Simulation summary

We ran PBE0-D3(BJ) on gaseous ScCl3(CO) and found that its d_Sc-Cl (central atom-ligand bond) is 2.283 Å, its d_Sc-C (central atom-ligand bond) is 2.412 Å, its partial charge on the central Sc from IAO population analysis is 1.19 e and its q(Sc) of the central atom from Bader analysis is 1.99 e.
We ran ωB97X-D3(BJ) on gaseous ScCl2(OMe)⁻ (doublet, anion of: dichloro(methoxo)scandium) and found that its distance from the scandium centre to a ligand chlorine atom is 2.418 Å, its internuclear separation R(Sc–O) is 1.914 Å, its Cl–Sc–Cl valence angle is 122 ° and its Cl–Sc–O angle is 119 °.